FeBe3 (P4/mmm), -1.6% uniaxial strain along [110]
functional: WC
remark: not the ground state
net magnetic moment μ: 0.0 μ_B/atom

Cu2NiSiO4 (P2/m), +1.6% uniaxial strain along [001], other dimensions held
functional: HLE17
net magnetic moment μ: 0.2 μ_B/atom

rutile VO2 (P42/mnm, no. 136)
functional: OFR2
net magnetic moment μ: 0.3 μ_B/atom

Cu2NiPt (Pmm2, no. 25)
functional: r2SCAN-L
net magnetic moment μ: 0.1 μ_B/atom

L12 Pt3Ni
functional: DFT (PBEsol)
remark: doubtful
net magnetic moment μ: 0.3 μ_B/atom

MoCo2 (Immm), +1% biaxial strain in the (001) plane
functional: r2SCAN+rVV10
net magnetic moment μ: 0.8 μ_B/atom

GaCoHfMg (F-43m, no. 216), lattice fixed to that of MgHfRhGa
functional: HSE06 hybrid DFT
net magnetic moment μ: 0.4 μ_B/atom

Cr2Sr3O6 (I4/mmm, no. 139)
functional: HSE06 hybrid DFT
net magnetic moment μ: 0.5 μ_B/atom

NiPt2Fe (P4/mmm, no. 123), uniaxial strain ε = -0.75% along [001]
functional: DFT (PBEsol)
net magnetic moment μ: 1.2 μ_B/atom

Mn2ZrAs2 (I4/mmm, no. 139)
functional: DFT-LDA
net magnetic moment μ: 1.0 μ_B/atom

GaFe5 (Cmmm, no. 65), +1.6% biaxial strain parallel to (001)
functional: MS-PBEl
net magnetic moment μ: 2.1 μ_B/atom

VPt3 (Pm-3m)
functional: DFT (PBEsol)
remark: doubtful
net magnetic moment μ: 0.3 μ_B/atom
expt.: saturation moment per atom 0.0253 μB (Cu3Au type, atomically ordered)